1. cubic intermetallic WPd12 (Im-3): PET-MAD-S 1.6 (machine-learned potential) shear modulus (Hill average) 59.36 GPa, Young's modulus (Hill average) 159.3 GPa, elastic constant C11 260.6 GPa, elastic constant C12 122.0 GPa, elastic constant C44 53.52 GPa, Poisson's ratio (Hill average) 0.342
2. tetragonal intermetallic Sc4HfCu5 (101) (P4/mmm), 9.4 Å film: DFT (r2SCAN) work function 3.67 eV
3. CoNi2Cu (I4/mmm), (100) surface, 3.5 Å film: WC density of states within about 0.2 eV of the Fermi level 1.125 states/eV per atom, spin polarisation near the Fermi level -65.78 %, largest spin moment on one atom 1.826 μB
4. Ba2Ca2ZnCd (Pm): DFT (r2SCAN) energy of mixing from BaCaZn and BaCaCd in the Cmcm structure 6.460 meV/atom
5. monoclinic iridium cobalt germanide Ir2CoGe4 (110) (C2/m), 9.8 Å film: DFT (r2SCAN) mean distance to the nearest neighbour 2.326 Å, distance between the film's outermost nuclei 9.035 Å, shortest distance between two atoms 2.254 Å
6. tetragonal intermetallic TaPd (100) (P4/nmm), 6.6 Å film: hybrid DFT (HSE06) calculated band gap 0.00 eV
7. BaLa2ZnO5 (I4/mcm), Ga substituting for Zn, 1 in 4: hybrid DFT (HSE06) (remark: doubtful: it includes the strain energy of another functional's geometry) substitution energy 1.44 eV
8. NbW2MoS8 (Pmm2), neutral W vacancy (site 1 of 2), 24-atom cell, from the pure elements: rev-vdW-DF2 formation energy 6.17 eV
9. trigonal niobium vanadium carbide NbVC (P3m1), neutral Nb vacancy (Vac(Nb)) (site 1 of 3), 36-atom cell: r2SCAN+SOC density of states within about 0.4 eV of the Fermi level 0.574 states/eV per atom
10. tetragonal Br2 Cl4 Rb2 V1 (I4/mmm): hybrid DFT (HSE06) magnetic moment 0.11 μB/atom
11. tetragonal intermetallic HfIr8 (I4/mmm): r2SCAN+SOC (remark: doubtful: it includes the strain energy of another functional's geometry) formation energy -0.28 eV/atom
12. orthorhombic C1 N1 Nb2 (110) (Cmc21), 4.1 Å film: hybrid DFT (HSE06) calculated band gap 0.00 eV
13. monoclinic calcium niobium nitride Ca2NbN3 (100) (C2/c), 9.2 Å film: DFT (PBEsol) ionization potential 4.62 eV
14. La6AgIn5, (010) film, about 8 Å thick ({110} on the underlying cubic axes): DFT (r2SCAN) density of states within about 0.2 eV of the Fermi level 0.992 states/eV per atom
15. cubic barium uranium nickel oxide Ba2UNiO6 (Fm-3m): PBEsol+U largest spin moment on one atom 1.435 μB
16. orthorhombic intermetallic CoNi2Cu3Al6 (Cmmm): MACE-MPA-0 (machine-learned potential) bulk modulus 152 GPa
17. orthorhombic yttrium palladium selenide Y7Pd2Se2 (010) (Imm2), 22.7 Å film: hybrid DFT (HSE06) (remark: doubtful: it includes the strain energy of another functional's geometry) surface energy 1.39 J/m2
18. orthorhombic palladium copper germanide Pd8CuGe2 (Immm): PET-OMat-S (machine-learned potential) formation energy -0.34 eV/atom
19. Mg6Ir2Rh (P-3m1): PET-OMAD-S (machine-learned potential) (remark: without LO-TO splitting) highest zone-center phonon 349 cm-1
20. tetragonal intermetallic Sc6AlSn (P4/mmm), Sb-on-Sn substitution (Sb(Sn)), 1 in 4: DFT (r2SCAN) substitution energy -0.26 eV
21. tetragonal hafnium tantalum niobium carbide HfTaNbC3 (P4mm), W-on-Ta substitution (W(Ta)) (site 2 of 2), 1 in 8: DFT (PBEsol) density of states within about 0.4 eV of the Fermi level 0.299 states/eV per atom
22. rhombohedral rhodium nickel silicide RhNiSi4 (11-20) (R-3m), 5.8 Å film: r2SCAN+rVV10 surface energy 1.69 J/m2
23. triclinic potassium manganese mercury chloride K2MnHgCl6 (110) (P-1), 3.6 Å film: DFT (PBEsol) (remark: not the ground state) magnetic moment 0.50 μB/atom
24. orthorhombic Bi1 Sc5 Si2 (Fmmm), neutral Sc-on-Bi antisite defect (Sc(Bi)), 32-atom cell, from the pure elements: MS-PBEl (remark: doubtful: it includes the strain energy of another functional's geometry) formation energy 3.36 eV